Computed values

La2Pd4InSn (P-3m1, no. 164), 119Sn Mössbauer spectroscopy; r2SCAN; isomer shift against CaSnO3 or SnO2 (Sn) 1.69 mm/s; quadrupole splitting (Sn) -0.60 mm/s; field gradient Vzz (Sn) 7.30 ×10²¹ V/m²; field gradient's asymmetry (Sn) 0.00
NbVO4 (I4_1md, no. 109); r2SCAN+U; other spins edge below the valence band top 1.47 eV; other spins edge above the conduction band bottom 0.45 eV
holmium tantalate (P2/c, no. 13); r2SCAN; shear modulus 78.8 GPa; Young's modulus 204 GPa; Poisson ratio 0.29; density 9.39 g/cm³; hydrostatic bulk modulus 158 GPa; universal anisotropy index 0.34
Zr5Si2P2 (Cmce, no. 64); r2SCAN; nearest neighbours (Si–Si) 2.48 Å; nearest neighbours (Zr–P) 2.69 Å